First-principles data

Within r2SCAN+D3(BJ)-ATM, the (11-20) surface of AgAl6 (R-3m) (5.7 Å film) (remark: doubtful: it includes the strain energy of another functional's geometry) is found to have a surface energy per unit area of 1.16 J/m2.
Within r2SCAN+SOC, a (112̄0) slab of BiTlLiCs (R3m) (thickness t = 4.9 Å) (remark: doubtful: it includes the strain energy of another functional's geometry) is found to have a surface energy per unit area of 0.26 J/m2.
Within vdW-DF, a (001) slab of ordered Ta₀.₅Nb₀.₅C (I4₁/amd) (thickness t = 6.7 Å) (remark: doubtful: it includes the strain energy of another functional's geometry) is found to have a surface energy per unit area of 1.49 J/m2.
Within LDA, the (100) surface of Sr2HfSnO6 (I4/m) (5.7 Å film) (remark: doubtful: it includes the strain energy of another functional's geometry) is found to have a surface energy per unit area of 1.36 J/m2.
The (11-20) surface of V4InC2As (P-6m2) (4.5 Å film) was studied in r²SCAN, where its surface energy per unit area equals 2.22 J/m2.
The (10-10) surface of Mg3La3Au2In (P-62m) (19.6 Å film) was studied in PBEsol, where its surface energy per unit area equals 1.08 J/m2.
Within PBEsol, the (100) surface of K2CuNbSe4 (Fddd) (5.7 Å film) is found to have a surface energy per unit area of 0.91 J/m2.
A (010) slab of CoZr₂Si₂ (C2/m) (thickness t = 7.7 Å) was studied in MACE-MPA-0 (machine-learned potential), where its surface energy per unit area equals 2.22 J/m2.